Computed values

Calculations on P-3m1 HfS2 doped with 1.7×10^21 cm^-3 As on S sites (5.56% substitution) (bulk layered structure, periodically repeated neutral impurities, r2SCAN+rVV10 lattice of the pure host, spin-orbit coupling not included) with LAK on r²SCAN+rVV10 geometries (remark: not checked against measurements; its carriers are neither clearly free nor bound; the valence band edge is ill-defined) yield a calculated mean position of the lowest impurity band in the minority spin channel within the gap above E_VBM of 0.07 eV, a calculated lower band edge of the lowest impurity band in the minority-spin channel inside the gap, above the valence-band top of -0.13 eV, a calculated top of the lowest minority-spin impurity band in the gap above the valence band edge of 0.39 eV, an occupation of the lowest in-gap minority-spin impurity band of 96 %, a localization on As of the lowest minority-spin impurity band in the gap of 31 % and a projected weight on the arsenic dopant's neighbours of the lowest minority-spin impurity band in the band gap of 21 %.
With r²SCAN+rVV10//rev-vdW-DF2, we obtain for the dissociation of adsorbed CH3CH2OH into adsorbed CH2CH2OH and H on CH2CHCH2-precovered Rh(111) (3.0 CH2CHCH2 per nm²) (1.01 nm² of surface per periodic cell) (remark: the same calculation in rev-vdW-DF2 missed its lab check on clean surfaces' barriers; any barrier to entering the layer is left out; the slab's lower magnetic state isn't used) a transition-state energy relative to the gas-phase reactant of 0.04 eV.